DFT results

Crystal  Symmetry  Method  Occupation n_5d per La atom  DOS-weighted average of E − EF over occupied La 5d states [eV]  Occupation n_4f per La atom  DOS-weighted average of E − EF over occupied La 4f states [eV]  Occupation n_3d per Ni atom  DOS-weighted average of E − EF over occupied Ni 3d states [eV]
La8NiSn2  C2/m, no. 12  r²SCAN  2.3  -1.43  0.2  -1.12  8.8  -2.24